DFT results

LaRh3B [Pm-3m] by WC -> DOS within ~0.2 eV of EF 0.734 states/eV per atom, polycrystalline shear modulus in the Voigt-Reuss-Hill approximation 71.49 GPa, Hill-averaged Young's modulus 189.9 GPa, elastic modulus C11 319.3 GPa, elastic modulus C12 116.3 GPa, elastic modulus C44 56.36 GPa
ScPtNiCu [Pmmm] by WC -> DOS within ~0.2 eV of EF 0.241 states/eV per atom, Fermi velocity averaged over the Fermi surface 3.707 10⁵ m/s
Al2V3C2N3 [R3m] by LDA -> DOS within ~0.2 eV of EF 0.381 states/eV per atom
RuCs2Cl5Br [I4mm], -0.75% uniaxial deformation along [100] by PBEsol -> DOS within ~0.2 eV of EF 0.729 states/eV per atom, DOS spin polarization near EF -99.99 %, highest spin moment of any atom 1.215 μ_B, E_strain 0.082 meV atom⁻¹, uniaxial tensile stress (negative in compression) -0.136 GPa
Al3GaNi4La2 [P-4m2], in the unit cell of La2Pt4GaAl3 by AM05 -> DOS within ~0.2 eV of EF 0.959 states/eV per atom
K2TaAlO6 [Fm-3m], -3% uniaxial strain along [001] by HISS -> DOS within ~0.2 eV of EF 0.434 states/eV per atom, E_strain 9.533 meV atom⁻¹, uniaxial tensile stress (negative in compression) -9.375 GPa
AgNiTi4 [P4/mmm], +2% equibiaxial strain in (110), other strain components zero by PBEsol -> DOS within ~0.2 eV of EF 0.735 states/eV per atom, E_strain 11.02 meV atom⁻¹, direction-averaged in-plane stress σip (positive for tension) 5.406 GPa
In2Ag4Ca3 [C2/m], -1.2% uniaxial deformation along [100] by r2SCAN -> DOS within ~0.2 eV of EF 0.511 states/eV per atom, E_strain 0.447 meV atom⁻¹, uniaxial tensile stress (negative in compression) -0.492 GPa
PdBaP [P6_3/mmc] by PBEsol -> DOS within ~0.2 eV of EF 0.638 states/eV per atom, polycrystalline shear modulus in the Voigt-Reuss-Hill approximation 30.59 GPa, Hill-averaged Young's modulus 80.97 GPa, elastic modulus C11 133.8 GPa, elastic modulus C12 81.64 GPa, elastic modulus C13 41.17 GPa
SnAgSr2 [P2_1/m] by WC -> DOS within ~0.2 eV of EF 0.611 states/eV per atom
RaN2 [C2/c] by r2SCAN -> DOS within ~0.2 eV of EF 0.585 states/eV per atom
CrNb3N4 [R-3m], in the unit cell of Hf3CrN4 by r2SCAN (remark: doubtful) -> DOS within ~0.2 eV of EF 0.438 states/eV per atom, highest spin moment of any atom 2.877 μ_B